DFT results

When Ge substituting for Sn in Ag7Sn (Fm-3m) (1 in 4) is calculated with PBEsol, the substitution energy E_sub is 0.45 eV.

We ran PBEsol on Cu incorporated on the Zn sublattice (Cu_Zn) in Mg₂Cd₂ZnS₅ (Cm, No. 8) (sublattice concentration 1/5) and found that its substitution energy E_sub is 1.92 eV.

We ran HSE06 on Ti incorporated on the Pt sublattice (Ti_Pt) in a sheet of platinum ditelluride (sublattice concentration 1/12) and found that its substitution energy E_sub is -0.48 eV.

We ran PBEsol on Zn substituting for Ga (site 2 of 4) in Ga4Al4As5Sb3 (P3m1) (1 in 12) and found that its substitution energy E_sub is 0.44 eV.

When Ru substituting for Fe in Zr2Nb3Fe (R-3m) (1 in 4) is calculated with mBEEF (remark: doubtful: it includes the strain energy of another functional's geometry), the substitution energy E_sub is -1.33 eV.

We ran r2SCAN+rVV10 on Na incorporated on the Bi sublattice (Na_Bi) in MgBi₂O₆ (P4₂/mnm, No. 136) (sublattice concentration 1/8) and found that its substitution energy E_sub is 6.40 eV.

We ran PET-OMat-S (machine-learned potential) on Mn incorporated on the Ti sublattice (Mn_Ti) (8-fold site) in Ti₄WRu₃ (P4/mmm, No. 123) (sublattice concentration 1/16) and found that its substitution energy E_sub is 1.64 eV.

We ran r2SCAN on Ga substituting for Al in ZrRhAl2 (P4/mmm) (1 in 16) and found that its substitution energy E_sub is 0.34 eV.